Formula	Space group	Functional	Remark	Result
Ta₃S₅	P1	r²SCAN with spin–orbit coupling	The undoped crystal's own electrons and holes change the coefficient by 10 μV/K or more up to 10²⁰ per cm³ at 300 K, up to 10²⁰ at 600 K and up to 10²⁰ at 900 K, and the second set's often at heavier doping and lower temperature too. Those values hang on the overlap, and on giving electrons and holes the same relaxation time. r2SCAN can close a real gap. HSE06 gives these bands no gap	intrinsic conductivity per unit relaxation time (σ/τ) at T = 300 K 4.9 ×10¹⁸ per Ω m s; intrinsic conductivity per unit relaxation time (σ/τ) at T = 600 K 8.1 ×10¹⁸ per Ω m s; intrinsic conductivity per unit relaxation time (σ/τ) at T = 900 K 12 ×10¹⁸ per Ω m s
Hg3CdSe4	Pmn21	r²SCAN with spin–orbit coupling	The undoped crystal's own electrons and holes change the coefficient by 10 μV/K or more up to 10¹⁹ per cm³ at 300 K, up to 10²⁰ at 600 K and up to 10²⁰ at 900 K, and the second set's often at heavier doping and lower temperature too. Those values, of which some even have their sign reversed, hang on the gap, and on giving electrons and holes the same relaxation time. r2SCAN can close a real gap. HSE06 gives these bands a gap of 0.21 eV	intrinsic electrical conductivity in the a direction divided by the relaxation time at 300 K 0.67 ×10¹⁸ per Ω m s; intrinsic electrical conductivity in the a direction divided by the relaxation time at 600 K 1.7 ×10¹⁸ per Ω m s; intrinsic electrical conductivity in the a direction divided by the relaxation time at 900 K 3.0 ×10¹⁸ per Ω m s; relaxation-time-normalized electrical conductivity of the undoped crystal parallel to the b axis at 300 K 0.66 ×10¹⁸ per Ω m s; relaxation-time-normalized electrical conductivity of the undoped crystal parallel to the b axis at 600 K 1.7 ×10¹⁸ per Ω m s; relaxation-time-normalized electrical conductivity of the undoped crystal parallel to the b axis at 900 K 2.9 ×10¹⁸ per Ω m s